DFT results

formula	symmetry	theory	result
C6H6CdINO3	P-1, triclinic	r²SCAN+rVV10	elastic constant C24 -1.9 GPa; elastic constant C25 -2.7 GPa; elastic constant C26 -15.7 GPa; elastic constant C34 -1.8 GPa; elastic constant C35 -4.6 GPa; elastic constant C36 0.4 GPa
HfNi9Si2	P4/mmm	r2SCAN	Bader partial charge averaged over Hf sites 1.58 e; Bader partial charge averaged over Ni sites -0.27 e; Bader partial charge averaged over Si sites 0.42 e
Zr2AuGa	P4/mmm, tetragonal	r2SCAN	total spin moment (SOC included) 0.00 μB per formula unit
Ti4MoC4N	R-3m, rhombohedral	r2SCAN	real dielectric function ε1(633 nm) 4.9; ε″(633 nm) 10